First-principles data

1. trigonal MoSn2S2Se4 (P3m1), external pressure of 6 GPa: r2SCAN+rVV10 computed band gap Eg 0.00 eV
2. orthorhombic Nb2Se5 (Pmma): r2SCAN meta-GGA theoretical density 5.247 g/cm³, mean distance to the closest neighbouring atom 2.520 Å, a 9.188 Å, unit-cell edge length b 4.974 Å, cell parameter along the c axis 8.042 Å, mean first-shell distance at the Se site 2.552 Å